Formula, Symmetry, Case, Method, Remark, Result
lapieite (CuNiSbS3), -, "(010) face, 11.1 Å thick film", r2SCAN, -, electron affinity 5.0 eV
Mo4S5Se2Te, Pm, "sheet, 3 layers", HISS, doubtful, electron affinity 3.7 eV
Rh2NiIn3, No. 164, "(10-10) face, 11.6 Å thick film", HSE06, -, density of states within about 0.2 eV of the Fermi level 0.380 states/eV per atom
K2CdO2, No. 60, "(010) face, 9.2 Å thick film", r2SCAN, -, ionization potential 3.4 eV
Ga4Al2P3Sb3, P3m1, "Sn substituting for Ga (site 4 of 4), 1 in 12", HSE06, -, computed gap between filled and empty levels 0.000 eV
In3Ga2AlAs6, No. 25, "Si replacing Ga (Si_Ga), site fraction 1/4", r2SCAN, doubtful, substitution energy 1.5 eV
roquesite (CuInS2), -, "Hf replacing In (Hf_In), site fraction 1/8", HSE06, doubtful: it includes the strain energy of another functional's geometry, substitution energy -0.6 eV
HfVO4, -, "(001) slab, ~10 Å slab cut parallel to {110} of the tetragonal parent structure, with S occupying the outermost O sites", mBEEF, -, density of states within about 0.2 eV of the Fermi level 0.147 states/eV per atom; spin polarisation near the Fermi level 73.13 %; largest spin moment on one atom 1.692 μB
BaCa4Te5, C2/m, -, OFR2, -, computed widest gap near the Fermi level 1.772 eV; computed gap between filled and empty levels 1.772 eV
AgSeO3, P-1, -, rev-vdW-DF2, -, computed band gap 0.2 eV
Cs2AgBiI4Br2, I4/mmm, -, PBEsol, -, mean electron effective mass 0.22 electron masses
Pt3TeS5, No. 8, -, rVV10, -, formation energy -0.4 eV per atom